Calculated properties

MoO2Cl2 adsorbed on Ge(100)-(2×1), with one Cl on each dimer atom (coverage 0.78 per nm², intact) was studied in r2SCAN+rVV10, where its total Bader charge summed over the adsorbate atoms, net of nuclear charge equals -0.04 e and its vacuum level shift upon adsorption equals -0.19 eV.
The reaction H2S(g) → S(surface) + H2(g) on initially clean Mo(100) after adsorption of 1.3 S atoms per nm² (0.79 nm² supercell) was studied in r2SCAN+rVV10 (remark: this method missed its lab check; a rebuilt layer, which a real surface needn't reach; r2SCAN+rVV10's magnetism here may be an artefact), where its mean energy of reaction for building up this coverage from zero equals -3.60 eV.
an isolated slab with 6 metal-atom layers built from bulk ferroelectric Pca21 Hf$_{0.5}$Zr$_{0.5}$O$_2$ in the (111) orientation (polar along c, Hf and Zr ordered in alternate layers, positive face carrying 1 extra OH⁻ and negative face 1 extra H⁺ per 45 Å²) was studied in one-shot HSE06 on r2SCAN+rVV10 orbitals and geometries (remark: not checked against measurements; sensitive to the arrangement of H), where its ionization energy shift with respect to the bare film (referenced to the bulk band edge, average of both faces) equals -0.59 eV.
the gas-phase reaction CH2NCCH → CHCNCH + H was studied in a collision-limit estimate on CCSD(T)//PBE0-D3(BJ) with Lindemann falloff (remark: not checked against measurements), where its log10 of the upper limit to the rate constant in s⁻¹ at 300 °C in 100 Pa of N$_2$ equals -21.2.
Within r2SCAN with semicore states, a Zn atom (bonded to 4 O at 1.93 to 2.09 Å) in amorphous Ga-Zn mixed oxide with a molar Ga-to-Zn ratio of 2:1 (melt-quench model no. 2, without defects) (remark: such values missed their lab check; a learned potential made the glass) is found to have a ⁶⁷Zn quadrupolar coupling constant C_Q of 54.6 MHz.
An In atom (neighbours O at 2.13, 2.13, 2.18, 2.21 and 2.21 Å; H at 2.44 Å; nearest metal Zn at 3.13 Å; 1.96 Å from the defect) at an O vacancy holding one H (charge 0; as H on metal; the missing O was bonded to 3 In and 1 Ga; nearest metals Ga at 1.7 Å, In at 2.0 Å, In at 2.3 Å, In at 2.5 Å and Ga at 3.4 Å) in amorphous InGaZnO4 was studied in r2SCAN (remark: a learned potential made the glass; this form is never the stable one in HSE06), where its s-like net spin within the atom's PAW radius equals 0.009 electrons, its atomic p spin population (PAW sphere) equals 0.005 electrons and its local d spin magnetization in the PAW sphere equals 0.001 electrons.
TiO$_2$ (rutile) ((101) film strained 50% of the way to the lattice of IrO2, space group P21/c, the ideal rutile cell's axes) was studied in PBEsol on r2SCAN+rVV10 geometries (remark: this method missed its lab check), where its electronic contribution to the permittivity along a equals 7.50, its electronic dielectric constant ε$_∞$ along b equals 7.37 and its high-frequency dielectric constant along c equals 8.83.
a shorted capacitor of wurtzite Al0.67Sc0.33N (0001) between Ti-ended TiN(111) electrodes (8 cation planes thick, ordered alloy with zigzag chains of the rarer cation, rock-salt TiN strained to fit the film, single domain, with 1/3 N added for each outermost cation at its top interface, at the bottom electrode) was studied in PBEsol with a finer k-mesh on r2SCAN+rVV10 geometries (remark: the same calculation in r2SCAN+rVV10 missed its lab check; the electrode is strained by up to 5.6%; an interface reacted; carriers spilled into the film in r2SCAN+rVV10, so barriers and fields reflect a pinned band edge, not the interface; includes any change in the interface's bonding), where its Δφ$_{Bn}$ on switching P from pointing toward the electrode to pointing away from it equals -1.09 eV.
Within r2SCAN, monoclinic (P21/c) HfO2 with uncompensated vacancies on 3.12% of the O sites (clamped to the polar phase's (001) plane at +2% biaxial strain, in its own lowest orientation, Hf32O62 cell) (remark: not checked against measurements) is found to have an average clamped static dielectric constant of 17.9, a clamped out-of-plane static permittivity, with the long and twofold axes both in the film plane of 20.4, a direction-averaged optical permittivity of 4.96, a minimum principal value of the static relative permittivity tensor at fixed strain of 15.0, an intermediate principal component of the static permittivity tensor (clamped) of 18.2 and a maximum principal value of the clamped static dielectric tensor (constant strain) of 20.5.
Within scalar-relativistic CCSD(T), a pair of neutral Zr and Cd atoms in vacuum (lowest electronic state found, head-on collision, vs. center-of-mass energy) (remark: not checked against measurements) is found to have a r$_{min}$(E = 1000 eV) of 0.692 Å and a r$_{min}$(E = 3000 eV) of 0.4878 Å.
Within r2SCAN+rVV10, antipolar orthorhombic (Pbca) ZrO2 with Ti on 6.25% of the cation sites (clamped to the polar phase's (111) plane at +3% biaxial strain, in its own lowest orientation, one quasi-random Zr30Ti2O64 cell) is found to have an average volume per cation of 34.57 Å^3 and a mean of the two in-plane normal stresses (positive in tension) of 10.9 GPa.
The B–vacancy complex (B$_{Si}$–V$_{O}$) in α-quartz SiO$_2$ (charge state 0, total spin 1/2, approximate point group C1) was studied in r2SCAN on HSE06 geometries, where its integrated spin density summed over all B sites equals 0.02 electrons, its integrated spin density summed over all O sites equals 0.26 electrons and its integrated spin density summed over all Si sites equals 0.72 electrons.
Within r2SCAN+rVV10 on r2SCAN geometries, a single interstitial Cu atom in a-MgAl$_2$O$_4$ (q = 0, mean over supercells) (remark: not checked against measurements; a learned potential made the glass; charge or spin leaves the guest in some cells) is found to have a barrier to diffuse 10 Å from its lowest-energy site of 1.87 eV.
the aqueous oxidation of the Si-Si bond of Si(SiH3)(PH2)(OH)-SiH3 (a cluster model of silicon with phosphorus) by peracetic acid (3 additional explicit water molecules, 1 M etchant, stepwise oxidation) was studied in ωB97M-V/SMD//B3LYP-D4 (remark: this method missed its lab check), where its ΔE$_{el}$(separated reactants → reactant complex) equals -35.6 kJ/mol, its electronic energy of the first saddle point (Si–O bond making with H transfer) relative to the separated-reactant asymptote equals 21.8 kJ/mol, its adduct-intermediate electronic energy measured from the reactants at infinite separation equals 3.3 kJ/mol, its electronic energy of the second transition state relative to the separated reactants (Si-O forms, Si-Si breaks and O-O breaks) equals 23.2 kJ/mol and its electronic energy ΔE of the product complex referenced to the free reactants equals -579.7 kJ/mol.
the gas-phase ion-pair formation e⁻ + V(O)Me2 → VMe2⁺ (rearranged) + O⁻ + e⁻ was studied in ωB97M-V//ωB97X-D3(BJ) (remark: not checked against measurements; unsure, as CCSD(T) disagrees), where its thermodynamic energy threshold E$_{thr}$ at 0 K equals 11.21 eV.
the gas-phase dissociative electron attachment e⁻ + AsH(NH2) → As(NH2) + H⁻ was studied in CCSD(T)//ωB97X-D3(BJ) (remark: not checked against measurements; a ground state's spin is unsure), where its thermodynamic energy threshold E$_{thr}$ at 0 K equals 2.15 eV.
Within LDA, Ga/Ta co-substituted Pca2₁ Hf$_{0.5}$Zr$_{0.5}$O$_2$ (Ga on 12.5% of cation sites, Ta on 12.5% of cation sites) (σ = 0, Hf$_{12}$Zr$_{12}$Ga$_4$Ta$_4$O$_{64}$ SQS (one configuration), homogeneous P reversal through P4_2/nmc) (remark: the same calculation in r2SCAN+rVV10 missed its lab check; the tetragonal structure is distorted; real films switch at far lower fields) is found to have an intrinsic coercive field from the maximum slope of the switching path, forward of 7.8 MV/cm and a backward intrinsic coercive field (maximum-slope estimate from the switching path) of 12.9 MV/cm.
Within transition-state theory on HSE06-D3(BJ)//r2SCAN+rVV10, the reaction SiHCl3(g) → SiHCl2* + Cl* (dissociative adsorption; SiHCl2 goes to the Sn atom and Cl to the Si atom) at the two atoms of one dimer (bare Si and bare Sn) on Si(001)-(2×1):H surface, apart from the reacting sites (2.36 nm² supercell) (remark: r2SCAN+rVV10 missed its lab check on barriers) is found to have a log10 k$_{ads}$→TS (k in s⁻¹) at 800 °C of 9.5 and a log10 k$_{ads}$→TS (k in s⁻¹) at 1000 °C of 9.8.
Within ωB97M-V//ωB97X-D3(BJ), gaseous As(NH2)⁺ (cation of: amidoarsenic) is found to have a lowest-energy spin multiplicity of 2.
Within rev-vdW-DF2//r2SCAN+rVV10, SiCl$_4$ adsorbed on the clean m-ZrO$_2$(001) surface (associative (non-dissociative) adsorption at 0.93 nm⁻²) (remark: not checked against measurements; the surface is metastable, as it has a lower form; at best metastable, as a reacted form is lower in r2SCAN+rVV10) is found to have a binding energy to the surface (negative if bound) of -1.42 eV.
Within scalar-relativistic r2SCAN, a pair of neutral Lu and Au atoms in vacuum (lowest state identified, spin-unrestricted SCF) is found to have an expectation value of S² at a separation of 1.6 Å of 0.00, an expectation value of S² at a separation of 1.8 Å of 0.00, an expectation value of S² at a separation of 2 Å of 0.00 and an expectation value of S² at a separation of 2.2 Å of 0.00.
Within PBEsol ΔSCF on r2SCAN+rVV10 geometries, a C atom (bonded to O and 2 C) of gaseous phenol (molecule in vacuo) is found to have a C 1s XPS binding energy on the vacuum scale with single-line experimental calibration of 292.12 eV and a carbon 1s core-electron binding energy shift (ΔCEBE) from C bonded to 4 H in gaseous CH$_4$ of 1.28 eV.
Within optB88-vdW//rev-vdW-DF2, the reaction Al(hfac)(CH3)* → Al(CH3)* + hfac* on Rh(211) (hfac: hexafluoroacetylacetonate) (remark: this method puts whole depositions too far uphill) is found to have a reaction energy with each species adsorbed separately of 0.73 eV.
Within ωB97M-V//ωB97X-D3(BJ), gaseous CF3SF5 (name: trifluoromethylsulfur pentafluoride) (remark: not checked against measurements) is found to have an adiabatic ionization energy (cation is a weakly bound complex of fragments) of 10.28 eV and a VDE of the anion of 3.94 eV.
Within transition-state theory on RPBE//r2SCAN+rVV10, the reaction Si2H6(g) + H* → SiH3* + SiH4(g) (exchange with a surface group; the molecule's Si atom gives one of its own H atoms to the leaving group, and takes the surface's) at a surface Si atom on hydrogen-passivated silicon (001) surface with 2×1 periodicity (2.36 nm² supercell) (remark: not checked against measurements) is found to have a log₁₀ of the rate of crossing the barrier from the gas, per free site, in s⁻¹, at p = 1 Torr and T = 400 °C of -12.5, a log₁₀ of the rate of crossing the barrier from the gas, per free site, in s⁻¹, at p = 1 Torr and T = 600 °C of -9.0, a log₁₀ of the rate of crossing the barrier from the gas, per free site, in s⁻¹, at p = 1 Torr and T = 800 °C of -6.8 and a log₁₀ of the rate of crossing the barrier from the gas, per free site, in s⁻¹, at p = 1 Torr and T = 1000 °C of -5.2.
Within CCSD(T)//ωB97X-D3(BJ), the gas-phase oxidative addition IrCp(CO) + HI → IrHCpI(CO) (remark: the same calculation in ωB97M-V missed its lab check on transition metals' reaction enthalpies; strong spin-orbit coupling is left out) is found to have an enthalpy of reaction at 298 K of -302.7 kJ/mol.
The Ge–vacancy complex (Ge$_{Al}$–V$_{O}$) in corundum (Al$_2$O$_3$) (charge -1, atom: O with 3 Al at 1.78 to 1.89 Å and 1 Ge at 2.14 Å, 2.1 Å from the defect) was studied in HSE06 ΔSCF on r2SCAN geometries (remark: such values missed their lab check), where its O 1s core-electron binding energy shift (ΔCEBE) relative to the pristine lattice equals -1.51 eV.
AlMe3 adsorbed on hydroxylated wurtzite ZnO(0001), with 5.6 bridging OH per nm² (associative (non-dissociative) adsorption at 0.92 nm⁻²) was studied in r2SCAN+rVV10 (remark: partly dissociated, with a bond stretched by over 18%; the slab has an unscreened polarization field; at best metastable, as a reacted form is lower in r2SCAN+rVV10; a bond of the surface opens), where its total Bader charge summed over the adsorbate atoms, net of nuclear charge equals 0.48 e and its vacuum level shift upon adsorption equals 1.25 eV.
Within r2SCAN+rVV10//rev-vdW-DF2, an adlayer of dmap on Si-terminated NiSi2(111) (1.54 nm² cell, dmap: 1-dimethylamino-2-propoxide) (remark: not checked against measurements) is found to have a ΔE$_f$ per adsorbate at θ = 0.7 nm⁻² (ref. CH$_4$(g), H$_2$O(g), NH$_3$(g), H$_2$(g)) of 2.96 eV, a ΔE$_f$ per adsorbate at θ = 1.3 nm⁻² (ref. CH$_4$(g), H$_2$O(g), NH$_3$(g), H$_2$(g)) of 2.97 eV, a ΔE$_f$ per adsorbate at θ = 2.0 nm⁻² (ref. CH$_4$(g), H$_2$O(g), NH$_3$(g), H$_2$(g)) of 2.97 eV, a ΔE$_f$ per adsorbate at θ = 2.6 nm⁻² (ref. CH$_4$(g), H$_2$O(g), NH$_3$(g), H$_2$(g)) of 3.20 eV, a ΔE$_f$ per adsorbate at θ = 3.3 nm⁻² (ref. CH$_4$(g), H$_2$O(g), NH$_3$(g), H$_2$(g)) of 3.36 eV and a ΔE$_f$ per adsorbate at θ = 3.9 nm⁻² (ref. CH$_4$(g), H$_2$O(g), NH$_3$(g), H$_2$(g)) of 3.70 eV.
Within HSE06, Cl on C's site in a stack of monoclinic HfO2(001) between Ti3AlC(001) electrodes (0.8 Å inside the electrode from interface 1, at a site bonded to 6 Ti, 7.5×10¹³ per cm²) (remark: one site in one model; the defect moves or rebonds away from this site; run without spin) is found to have a Bader charge of the Cl atom of -1.23 e.
an adlayer of Cp on Ni/Si-terminated NiSi(010) (axes b < a < c) (1.73 nm² cell) was studied in rev-vdW-DF2 (remark: not checked against measurements), where its average formation energy per adsorbate at a coverage of 4.0 nm⁻², relative to gas-phase CH$_4$ and H$_2$ equals 5.19 eV.
Within LAK on r2SCAN geometries, an H atom (neighbours Zn at 1.65 Å (which has 3 O), Zn at 1.82 Å (4 O), In at 2.43 Å (5 O); nearest O at 2.50 and 2.65 Å) at an O vacancy holding one H (charge 0; as H on metal; the missing O was bonded to 1 In, 1 Ga and 1 Zn; nearest metals Zn at 1.8 Å, Ga at 1.8 Å, In at 2.5 Å, Ga at 3.1 Å and Zn at 3.2 Å) in amorphous In-Ga-Zn oxide (In:Ga:Zn = 1:3:2) (remark: a learned potential made the glass; this form is never the stable one in HSE06) is found to have a s-like net spin within the atom's PAW radius of 0.029 electrons.